| Compound | Space group | System | Theory | Remark | Result |
|---|---|---|---|---|---|
| PuIn₂ | Cmmm | +1.5% biaxial strain in the (100) plane | GGA-PBEsol | not the ground state | d_max from Pu to its first coordination shell 3.382 Å; strain perpendicular to the (100) plane -1.163 % |
| YPd | Cmcm | on the lattice of YCu | r²SCAN | - | polycrystalline shear wave velocity 2.017 km/s; Debye temperature derived from elastic moduli 243.2 K |
| ordered NiWS₁.₅Se₂.₅ | P3m1 | - | HSE | - | calculated band gap 0.00 eV |
| PdV₇Ge₄ | P3̄m1 | on the lattice of PdNi7Ge4 | r²SCAN | - | density of states within about 0.4 eV of the Fermi energy 0.834 states/eV per atom |
| ordered In₀.₈Al₀.₂P₀.₆As₀.₄ | Imm2 | - | PBE0 | - | calculated band gap 1.75 eV |
| MgMn₂NbO₆ | P1 | - | GGA-PBEsol | - | polycrystalline shear wave velocity 3.533 km/s; Debye temperature derived from elastic moduli 534.8 K |
| HfSn3S6Te2 | P3m1 | - | HSE06+D3(BJ) | doubtful: it includes the strain energy of another functional's geometry | formation energy from the elements -0.70 eV/atom |
| beta-ZrNBr | - | - | MACE-MPA-0+D3(BJ) (machine-learned potential) | - | stiffness matrix element C11 169.7 GPa; stiffness matrix element C12 78.99 GPa; stiffness matrix element C13 19.90 GPa; stiffness matrix element C33 42.42 GPa; stiffness matrix element C44 -0.47 GPa |
| Nb₇Ni | R3̄m | - | GGA-PBEsol | - | volume 16.7 Å^3/atom |
| Sc₂CrNi₉ | P4/mmm | on the lattice of Sc2CrPt9 | GGA-PBEsol | - | net magnetic moment μ 0.10 μB/atom |
| Pb₄SnSe₂Te₃ | Imm2 | - | GFN1-xTB (tight binding) | - | volume 27.6 Å^3/atom |
| Ba2SiO4 | P21/m | -3.6% biaxial strain in the (100) plane | r²SCAN-L | doubtful | directionally averaged hole effective mass (harmonic mean) 8.085 m0 |
| PtCu₁₅ | P6̄m2 | - | r²SCAN | - | formation energy from the elements -0.02 eV/atom |
| Mg2Ga2O5 | P63/mmc | - | HSE | - | effective mass of electrons 0.29 m0 |
| CuSnCl₃ | Pm | - | GGA-PBEsol | doubtful | directionally averaged hole effective mass (harmonic mean) 1.574 m0 |
| HfMoSi3C5 | P3m1 | - | PET-MAD-S 1.6 (machine-learned potential) | without LO-TO splitting | highest-frequency Γ mode without LO–TO splitting 901 cm-1 |
| zinc blende BeTe | - | -2.4% uniaxial strain along [110] | GFN1-xTB (tight binding) | - | ΔE vs. the undeformed cell 5.996 meV per atom; uniaxial stress (tension positive) -3.766 GPa |
| AuSbAs | P2₁3 | on the lattice of AuBiAs | r²SCAN | - | nearest-neighbor distance averaged over all atoms 2.690 Å; average Sb-site bond length (4 nearest neighbors) 2.784 Å |
| Sr₂UZnO₆ | Fm3̄m | - | PET-OMat-S (machine-learned potential) | without LO-TO splitting | highest-frequency Γ mode without LO–TO splitting 760 cm-1 |
| AgZnBi | C2/m | +1.2% biaxial strain in the (010) plane | r²SCAN | - | density of states within about 0.2 eV of the Fermi energy 0.246 states/eV per atom; ΔE vs. the undeformed cell 1.435 meV per atom; mean in-plane stress σ_∥ (positive = tensile) 0.832 GPa |
| RhAu5 | C2/m | - | N12 | - | formation energy from the elements 0.08 eV/atom |
| Sr₂SOCl₂ | C2 | - | rev-vdW-DF2 | - | effective mass of electrons 0.86 m0 |
| BaSrCa2As2O | I4mm | - | HSE | - | volume 25.9 Å^3/atom |
| Cr₄MoN₃ | P6₃/mmc | - | AM05+SOC | - | net magnetic moment μ 0.00 μB/atom |